Trimethylaluminium adsorbed on a full inhibitor layer of bis(dimethylamino)dimethylsilane (bound by SiMe2(NMe2)2 + H* → SiC4H12N* + C2H7N; 2.1 per nm²) on amorphous SiO2 with 4.1 OH per nm² (1.45 nm² cell, gas at 10 Pa) was studied in transition-state theory on r²SCAN+rVV10 (remark: not checked against measurements; one patch of a glass that a learned potential made; the slab has a lower form; with estimated vibrations), where its log10 of the equilibrium fractional coverage by the intact molecule, ignoring reactions (250 °C) equals -2.3.
Within transition-state theory on r²SCAN+rVV10, WCl5 adsorbed on a full inhibitor layer of acetylacetone (enol) (bound by Hacac → C5H7O2* + ½ H2; 3.4 per nm²) on bare TiN(100) surface (A = 1.78 nm², P = 10 Pa) (remark: not checked against measurements; each molecule is taken to wait as the bound ion; the adsorbed precursor is ionized, so this holds only at about one per cell; with estimated vibrations) is found to have a log10 of the equilibrium fractional coverage by the intact molecule, ignoring reactions (400 °C) of -0.7.
Within transition-state theory on rev-vdW-DF2//r²SCAN+rVV10, H2O adsorbed on a full inhibitor layer of butylphosphonic acid (bound by BuPO3H2 → PC4H10O3* + ½ H2; 5.9 per nm²) on clean Mo(110) surface (A = 1.54 nm², P = 10 Pa) (remark: r2SCAN+rVV10 missed its lab check on layers' densities and losses; includes a rearrangement of the surface) is found to have a log10 of the equilibrium fractional coverage by the intact molecule, ignoring reactions (250 °C) of -8.8.
HfCl4 adsorbed on a full inhibitor layer of bis(dimethylamino)dimethylsilane (bound by SiMe2(NMe2)2 → SiC4H12N* + C2H6N*; 1.3 per nm²) on clean W(110) surface (A = 1.48 nm², P = 10 Pa) was studied in transition-state theory on optB88-vdW//r²SCAN+rVV10 (remark: not checked against measurements; it binds more strongly between the inhibitors; rates may be too high at low temperature; with estimated vibrations), where its log10 of the equilibrium fractional coverage by the intact molecule, ignoring reactions (250 °C) equals -8.4.
Within transition-state theory on HSE06-D3(BJ)//r²SCAN+rVV10, dichlorobis(cyclopentadienyl)hafnium adsorbed on a full inhibitor layer of acetylacetone (enol) (bound by Hacac + OH* → C5H7O2* + H2O; 3.3 per nm²) on a-HfO2 with an OH site density of 6.7 sites/nm² (A = 1.19 nm², P = 10 Pa) (remark: not checked against measurements; one patch of a glass that a learned potential made; with estimated vibrations) is found to have a log10 of the equilibrium fractional coverage by the intact molecule, ignoring reactions (250 °C) of -6.9.
Within transition-state theory on optB88-vdW//r²SCAN+rVV10, tricarbonyl(trimethylenemethane)ruthenium adsorbed on a full inhibitor layer of butylamine (bound by BuNH2 → C4H11N*; 1.7 per nm²), less one molecule per cell, on a-Si3N4 with an areal density of 4.3 per nm² for NH2 and 4.3 per nm² for NH (A = 1.16 nm², P = 10 Pa) (remark: not checked against measurements; one patch of a glass that a learned potential made; the slab has a lower form; with estimated vibrations) is found to have a log10 of the equilibrium fractional coverage by the intact molecule, ignoring reactions (250 °C) of -5.8.
Tricarbonyl(trimethylenemethane)ruthenium adsorbed on a full inhibitor layer of aniline (bound by aniline + OH* → C6H6N* + H2O; 2.3 per nm²), less one molecule per cell, on hydroxylated m-ZrO2(-111), bridging OH coverage 4.5 nm⁻² (A = 1.33 nm², P = 10 Pa) was studied in transition-state theory on rev-vdW-DF2//r²SCAN+rVV10 (remark: not checked against measurements; with estimated vibrations), where its log10 of the equilibrium fractional coverage by the intact molecule, ignoring reactions (250 °C) equals -5.4.
Within transition-state theory on r²SCAN+rVV10, tetrakis(tert-butoxo)hafnium adsorbed on a full inhibitor layer of butylphosphonic acid (bound by BuPO3H2 → PC4H10O3* + ½ H2; 5.7 per nm²), less one molecule per cell, on bare Ru(0001) (1.57 nm² cell, gas at 10 Pa) (remark: not checked against measurements; the reference layer relaxed to a lower form; with estimated vibrations) is found to have a log10 of the equilibrium fractional coverage by the intact molecule, ignoring reactions (250 °C) of -9.4.
MoCl5 adsorbed on a full inhibitor layer of pyridine (bound by pyridine → C5H4N* + ½ H2; 4.7 per nm²) on clean Cu(111) surface (A = 1.48 nm², P = 10 Pa) was studied in transition-state theory on rev-vdW-DF2//r²SCAN+rVV10 (remark: not checked against measurements; each molecule is taken to wait as the bound ion; the adsorbed precursor is ionized, so this holds only at about one per cell; with estimated vibrations), where its log10 of the equilibrium fractional coverage by the intact molecule, ignoring reactions (400 °C) equals 0.0.
Within transition-state theory on ωB97M-V//r²SCAN+rVV10, H2 adsorbed on amorphous Al2O3 substrate (OH density 7.2/nm²) after the Mo(NtBu)2(NMe2)2 precursor chemisorbs on O-H* and loses one amido ligand as dimethylamine to leave O-Mo(NtBu)2(NMe2)* (A = 2.22 nm², P = 10 Pa) (remark: not checked against measurements; one patch of a glass that a learned potential made; the precursor's own reaction is doubtful; the slab has a lower form) is found to have a log10 of the equilibrium fractional coverage by the intact molecule, ignoring reactions (250 °C) of -7.8.
Pyridine adsorbed on Cu2O(100) with 5.6 bridging OH per nm² (a model of copper's native oxide) (1.43 nm² cell, gas at 10 Pa) was studied in transition-state theory on r²SCAN+rVV10 (remark: not checked against measurements), where its log10 of the equilibrium fractional coverage by the intact molecule, ignoring reactions (250 °C) equals -5.5.
Within transition-state theory on ωB97M-V//r²SCAN+rVV10, HfCl4 adsorbed on a full inhibitor layer of trimethoxy(propyl)silane (bound by Si(nPr)(OMe)3 + H* → SiC5H13O2* + CH4O; 1.6 per nm²), less one molecule per cell, on a-Ta2O5 with an OH site density of 4.7 sites/nm² (A = 1.27 nm², P = 10 Pa) (remark: not checked against measurements; one patch of a glass that a learned potential made; the slab has a lower form; with estimated vibrations) is found to have a log10 of the equilibrium fractional coverage by the intact molecule, ignoring reactions (250 °C) of 0.0.